Computed values

## Sc3Tl in P63/mmc
r2SCAN meta-GGA results
formation energy per atom: -0.29 eV/atom

## Ga₂Mg₂Te₅ in P3̄m1
r2SCAN+rVV10 results
V/N: 29.7 Å³/atom

## NbP₁₈Sb₁₈Sc₃₅ in P3m1
r2SCAN meta-GGA results
V/N: 21.9 Å³/atom

## Co₇Fe in Im3̄m
r2SCAN+rVV10 results
V/N: 10.9 Å³/atom

## Sr2La2O5 in C2/c
r2SCAN meta-GGA results
calculated band gap: 3.55 eV

## ThNbGe2 in Pnma, (012) surface
r2SCAN+rVV10 results
E_vac − EF: 3.84 eV

## CrPdTe₄ in P2/m
r2SCAN+rVV10 results
highest magnetic moment on any atom: 3.03 μ_B
volume magnetization μ0M: 0.00 T
abs(P(EF)): 0.00 %
energy advantage of parallel spin alignment over the best alternative arrangement: -25 meV per magnetic atom

## CaHNaO₄Si in P2₁
r2SCAN meta-GGA results
magnetic moment per atom: 0.00 μ_B/atom

## (010) Hf₂N₂Ti surface in C2/m
r2SCAN meta-GGA results
remark: on (010), next to Hf
Ea(H₂O* dissociation, r2SCAN): 0.22 eV
r2SCAN transition-state energy for H₂O dissociation: -0.655 eV

## SnGeTe2 in Pm
the study of doping limits (r2SCAN+rVV10, against HSE06's band edges) results
depth of the n-type pinning level below the bottom of the conduction band: 0.572 eV
p-type doping limit relative to the valence band maximum: -0.74 eV

## Ga₄Sb₂SeSn in I4̄
r2SCAN meta-GGA results
shear modulus: 31 GPa
Young's modulus (Y): 77 GPa

## Nd5TeSe4 in C2/m
r2SCAN+rVV10 results
V/N: 27.3 Å³/atom

## (101̄1) strontium orthovanadate surface in R3̄m
DD-RSH-CAM, as a correction to r2SCAN+rVV10 results
remark: about 2.0 eV more on a face of like energy; the crystal distorts in a learned potential
IP (DD-RSH-CAM): 6.98 eV
depth of the DD-RSH-CAM conduction band minimum below the vacuum level: -0.15 eV

## (101̄1) ilmenite-type cadmium metagermanate surface
r2SCAN+rVV10 results
surface energy σ: 1.22 J m⁻²

## (010) Ni₄O₁₂Sb₃Sc surface in P1
r2SCAN+U+rVV10 results
remark: may be polar
surface energy σ: 1.22 J m⁻²

## Hg₂₄NbSe₃₂Zn₇ in I4̄2m
r2SCAN+rVV10 results
remark: the magnetic order is undecided
magnetic moment per atom: 0.03 μ_B/atom